Simulation summary

With GGA-PBE, we obtain for Ti2HfCN2 (P3m1) a density of states within about 0.2 eV of the Fermi level of 0.356 states/eV per atom.
Calculations on W2N (R-3m) with WC yield a density of states within about 0.2 eV of the Fermi level of 0.543 states/eV per atom and a mean Fermi velocity of 4.100 10⁵ m/s.
With GGA-PBE, we obtain for FePtSb (P-62m) (at 2 GPa) a density of states within about 0.2 eV of the Fermi level of 1.097 states/eV per atom, a spin polarisation near the Fermi level of -55.57 % and a largest spin moment on one atom of 2.592 μB.
With SCAN, we obtain for A15 Cr3Si (at 8 GPa) a density of states within about 0.2 eV of the Fermi level of 0.613 states/eV per atom.
With DFT-LDA, we obtain for ScNbSi2 (Pmc21) ((001) in-plane biaxial strain of -1%) a density of states within about 0.2 eV of the Fermi level of 0.268 states/eV per atom.
Calculations on Fe2CoPd (P4/mmm) with GGA-PBEsol yield a density of states within about 0.2 eV of the Fermi level of 0.706 states/eV per atom, a mean Fermi velocity of 3.417 10⁵ m/s, a spin polarisation near the Fermi level of -58.44 % and a largest spin moment on one atom of 2.833 μB.
With GGA-PBEsol, we obtain for SrAg2BiP (I4mm) (constrained to the SrPd2BiP lattice) a density of states within about 0.2 eV of the Fermi level of 0.353 states/eV per atom.
Calculations on NbMoS2Se2 (P3m1) with r2SCAN+rVV10 yield a density of states within about 0.2 eV of the Fermi level of 0.446 states/eV per atom.
Calculations on stannite-type Cu2CoSnSe4 ((110) in-plane biaxial strain of +2.4%) with r²SCAN yield a density of states within about 0.2 eV of the Fermi level of 0.184 states/eV per atom, a spin polarisation near the Fermi level of -4.61 % and a largest spin moment on one atom of 2.230 μB.
With GGA-PBE, we obtain for Mg6AlSn (P-6m2) ((11-20) in-plane biaxial strain of +2.25%) a density of states within about 0.2 eV of the Fermi level of 0.392 states/eV per atom, an energy relative to the unstrained cell of 5.038 meV/atom and a mean in-plane stress, positive in tension of 1.573 GPa.
With GGA-PBE, we obtain for CoNiSi2Sb2 (R3m) (constrained to the CoNiSi2As2 lattice) a density of states within about 0.2 eV of the Fermi level of 0.415 states/eV per atom.
With GGA-PBE, we obtain for ordered Si1.5Ge0.5Ga (F222) a density of states within about 0.2 eV of the Fermi level of 0.376 states/eV per atom.